[LDA on r2SCAN geometries] cubic AlSb [#216], intrinsic SF on (111), with 10×10²⁰ free holes per cm³ (remark: not checked against measurements): fault energy per unit area = 19.9 mJ/m²
[PBEsol on r2SCAN geometries] cubic SZn [#216], APB on (110), after sliding sideways from the ideal structure, under 3% compressive strain along the plane's normal, counting the work against that constant stress (remark: not checked against measurements): fault energy per unit area = 2363 mJ/m²
[PBEsol on r2SCAN geometries] hexagonal InN [#186], I1-type BSF on (0001), with 10×10²⁰ free electrons per cm³ (remark: not checked against measurements): fault energy per unit area = 28.5 mJ/m²
[DFT-r2SCAN] hexagonal Y [#194], I1-type BSF on (0001) (remark: not checked against measurements): fault energy per unit area = 63.6 mJ/m², unrelaxed fault energy = 65.6 mJ/m²
[PBEsol on r2SCAN geometries] hexagonal CdSe [#186], inversion boundary (IDB* model) with (112̄0) boundary plane, after sliding sideways from the ideal structure (remark: not checked against measurements): fault energy per unit area = 110 mJ/m²
[HSE06 on r2SCAN geometries] AlP [F-43m], coherent twin boundary on (111), a rotation twin (remark: not checked against measurements): fault energy per unit area = 7.7 mJ/m²
[LDA on r2SCAN geometries] MoSi2 [I4/mmm], stacking fault on (110), with a shift of 1/4[1-11], under 3% tensile strain along the plane's normal, counting the work against that constant stress (remark: the same calculation in r2SCAN missed its lab check): fault energy per unit area = 371 mJ/m²
[PBEsol on r2SCAN geometries] the I2 stacking fault on (0001) in a random wurtzite Ga0.25Al0.75N alloy, without segregation (remark: the same calculation in r2SCAN missed its lab check): stacking fault energy (SFE) = 126 mJ/m²
[DFT-r2SCAN] Nb [Im-3m], coherent twin boundary on (112), after sliding sideways from the ideal structure, under 2% compressive biaxial strain in the plane (remark: not checked against measurements): fault energy per unit area = 256 mJ/m²
[LDA on r2SCAN geometries] cubic TeZn [#216], (111) coherent twin boundary, a rotation twin, with 2×10²⁰ free electrons per cm³ (remark: not checked against measurements): fault energy per unit area = 12.2 mJ/m²
[DFT-r2SCAN] (111) ISF in fcc Ir₀.₂₅Rh₀.₇₅ solid solution with random site occupancy, without segregation (remark: this method missed its lab check): stacking fault energy (SFE) = 282 mJ/m²
[PBEsol on r2SCAN geometries] cubic Pt [#225], (111) ESF (remark: not checked against measurements): fault energy per unit area = 322 mJ/m²
[PBEsol on r2SCAN geometries] cubic Pd [#225], intrinsic SF on (111), under 3% tensile strain along the plane's normal, counting the work against that constant stress (remark: not checked against measurements): fault energy per unit area = 134 mJ/m²
[HSE06 on r2SCAN geometries] (111) intrinsic SF in a zincblende In₀.₂₅Ga₀.₇₅P mixed crystal with randomly distributed alloy atoms, without segregation (remark: the same calculation in r2SCAN missed its lab check): stacking fault energy (SFE) = 30.0 mJ/m²
[DFT-r2SCAN] cubic InSb [#216], shifted antiphase boundary (APB) on the (110) plane, after sliding sideways from the ideal structure (remark: not checked against measurements): fault energy per unit area = 417 mJ/m²
[PBEsol on r2SCAN geometries] cubic Ag [#225], intrinsic SF on (111), under 2% compressive biaxial strain in the plane (remark: not checked against measurements): fault energy per unit area = 19.6 mJ/m²